At the DFT (r2SCAN) level, Ti$_{4}$NbZr$_{2}$HfSi$_{8}$ (Pmm2) (remark: doubtful: it includes the strain energy of another functional's geometry) shows an energy of mixing from Zr3NbTi4Si8 and Hf3NbTi4Si8 in the Pmm2 structure of 1.493 meV/atom. According to RPBE, fcc Pt(001) (13.7 Å film) has a density of states within about 0.2 eV of the Fermi level of 1.875 states/eV per atom.